First-principles data

rhombohedral MoS$_2$, $\mathrm{Al_{Mo}}$ center by DD-RSH-CAM (remark: a charge may not be stable; this method missed its lab check) -> trap depth E$_c$ − E$_t$ (-3/-2) 0.14 eV
H_O in a-InSnO (In:Sn = 5:1), mean across sites by HISS (remark: a learned potential made the glass; not checked against measurements; some of its traps are shallow in r2SCAN, and may ionise in a larger cell; leaves out sites that trap nothing; at some sites another trap is over 1 eV lower) -> trap depth E$_c$ − E$_t$ (-1/+1) -0.91 eV, position of the +1/-1 charge-state transition below the conduction band bottom, once each charge state has taken any downhill hop -1.05 eV